{"compound": "L12 Pt3In", "space_group": "Pm-3m, cubic", "system": "point defect Sn_Pt, site fraction 1/24", "method": "DFT-PBEsol", "density of states within about 0.4 eV of the Fermi level [states/eV per atom]": 0.520}
{"compound": "Ti6CuGa2", "space_group": "P-62m", "method": "PET-MAD-S 1.6 (machine-learned potential)", "bulk modulus [GPa]": 113}
{"compound": "güggenite (MgCu2O3)", "system": "(0 1 0) facet, slab thickness = 14.0 Å", "method": "DFT-r2SCAN", "density of states within about 0.2 eV of the Fermi level [states/eV per atom]": 0.479}
{"compound": "ScNbGe (0 0 1)", "space_group": "P4/nmm, tetragonal", "system": "slab thickness = 22.1 Å", "method": "DFT-HSE06", "remark": "doubtful: it includes the strain energy of another functional's geometry", "surface energy [J/m²]": 1.1}